| Crystal | System | Theory | Angle between the new bond and the bond to the leaving group [degrees] |
|---|---|---|---|
| first intermediate in the aqueous cleavage of the Al-O bond of Al(OH)2(H2O)-OSi(OH)3 (a cluster model of a silicate of Al) by two HF | 3 further explicit waters, etchant at 1 mol/L, its parts already together, a path on which the metal first binds the new group; at this point: with the bond whole and a new group other than water on the metal | B3LYP-D4/C-PCM | 175 |